Simulation summary

Within RPBE, F at a vacancy of Ni near Ni on Al's site in nickel monoaluminide [Pm$\bar{3}$m] (remark: not checked against measurements) is found to have a formation energy relative to that of off-center F on Al's site of -0.65 eV.